DFT results

We ran r2SCAN+rVV10 on a (100) slab in vacuum with 8 cation layers cleaved from bulk rock-salt AlN (space group Fm-3m) (2×2 slab model with a 32 Å² cross section, 2 H₂O added to each of its two faces) (remark: not checked against measurements; it may have no barrier to the lower form; only metastable) and found that its interlayer spacing between cation layers 1 and 2 (numbered from the surface, averaged over both faces) is 2.395 angstrom, its interlayer spacing between cation layers 2 and 3 (numbered from the surface, averaged over both faces) is 2.020 angstrom, its interlayer spacing between cation layers 3 and 4 (numbered from the surface, averaged over both faces) is 2.013 angstrom and its interlayer spacing between cation layers 4 and 5 (numbered from the surface, averaged over both faces) is 2.015 angstrom.